First-principles data

| Compound | Case | Theory | Electron affinity [eV] |
|---|---|---|---|
| strontium fluorapatite (Sr5P3O12F) | (10-10) facet, SrO2 termination above Sr2O, from the bulk band edges | DFT-r2SCAN | 0.0 |